Calculated properties

amorphous InGaZnO4, O atom (bonded to 2 In and 2 Zn; 3.25 Å from the defect) at interstitial H (charge -1; as H on metal; nearest metals Ga at 1.6 Å, Zn at 1.7 Å, In at 2.9 Å, Zn at 3.0 Å and Zn at 3.5 Å) by r²SCAN (remark: not checked against measurements; a learned potential made the glass; usually not the lowest form at this charge; includes a lasting rearrangement of the glass; without the cell's charged background, about 0.2 eV higher per unit of positive charge; with the core hole its sign may differ) -> initial-state oxygen 1s core-electron binding energy minus its mean value in the film without defects -0.48 eV, O 1s binding energy shift in the initial-state approximation, relative to the same atom without the defect 0.03 eV